First-principles data

compound & symmetry & case & experiment & functional & remark & result \\
\hline
orthorhombic cobalt nickel silicide Co₄NiSi₁₀ & Immm & -0.8% (001) biaxial strain & - & r2SCAN & - & average volume per atom 12 Å³/atom \\
monoclinic As₂Te₃ & C2/m & uniaxial strain ε = +1.6% along [100] & unstrained As2Te3 (monoclinic, C2/m): band gap = 1.0 eV (0 K) & PBEsol+D3 & doubtful: the gap is so narrow that the bands may be crossed or inverted & calculated lowest direct band-gap energy E_dir 0.378 eV \\
monoclinic zirconium titanium oxide ZrTiO₄ & C2 & - & ZrTiO4 (Pbcn): formation enthalpy = -2024.1 kJ/mol (298 K) & SevenNet-0 (machine-learned potential) & - & formation energy per atom -3.1 eV/atom \\
tetragonal manganese ruthenium platinum nitride Mn₆RuPtN₂ & P4/mmm & - & - & PBEsol & doubtful & a-axis length 3.783 Å; unit-cell edge length c 7.662 Å; ρ 9.902 g cm⁻³; mean nearest-neighbour (NN) spacing 2.047 Å; shortest center-to-vertex distance in the Mn coordination polyhedron 1.898 Å; longest Mn–X distance (X = first-shell neighbor) 1.922 Å \\
hexagonal manganese rhodium germanide MnRhGe & P-62m & - & - & r2SCAN & - & density of states within about 0.2 eV of the Fermi energy 0.302 states/eV per atom; degree of spin polarisation around EF -39.42 %; maximum atom-resolved spin moment 3.876 μ_B \\
trigonal cadmium mercury zinc sulfide Cd₂HgZnS₄ & P3m1 & -0.8% (0001) biaxial strain & - & PBE+D3(BJ) & - & mh* (harmonic average over directions) 0.267 m_0; ΔE vs. the undeformed cell 0.864 meV per atom; average of the two in-plane principal stresses (tension taken as positive) -0.725 GPa \\
VHfS₂Se₂ & - & ultrathin sheet, biaxially strained in plane by +1.5% & - & PBE & doubtful & work function Φ 5.7 eV \\
monoclinic Ge₂STe & Pm & -1.6% (001) biaxial strain & - & PBE & - & ΔE vs. the undeformed cell 4.301 meV per atom; average of the two in-plane principal stresses (tension taken as positive) -1.525 GPa \\
hexagonal zirconium zinc silicide ZrZnSi & P-62m & - & - & r2SCAN & - & ρ 6.194 g cm⁻³; mean nearest-neighbour (NN) spacing 2.575 Å; a-axis length 6.753 Å; unit-cell edge length c 3.761 Å; Zn-site bond length averaged over the 12 nearest neighbours 2.859 Å \\
rhombohedral magnesium cadmium sulfide MgCdS₂ & R-3m & uniaxial strain ε = -0.8% along [11-20] & - & PBE & doubtful & electron effective mass m* 0.29 m_0 \\
orthorhombic niobium titanium silicide NbTi₃Si₄ & Pmmm & - & - & PBE & - & density of states within about 0.2 eV of the Fermi energy 0.560 states/eV per atom \\
monoclinic Ti₄Si₃Ge & P2/m & uniaxial strain ε = +0.8% along [001] & - & PBE & - & calculated electronic band gap 0.0 eV \\
hexagonal potassium yttrium chromium oxide KYCr₂O₆ & P-6m2 & - & - & MACE-MPA-0 (machine-learned potential) & - & min. optical phonon freq. at Γ (imag. as negative) -246.0 cm⁻¹ \\
hexagonal cadmium aluminum lead carbide Cd₃Al₂Pb₃C₂ & P-6m2 & external pressure of 3 GPa & - & LDA & - & density of states within about 0.2 eV of the Fermi energy 0.414 states/eV per atom \\
rhombohedral rhenium silver chloride ReAg₂Cl₆ & R-3 & - & - & HSEsol & not the ground state & calculated electronic band gap 2.3 eV \\
Y2InN3 & P-3m1 & - & - & HSEsol & - & calculated electronic band gap 2.3 eV \\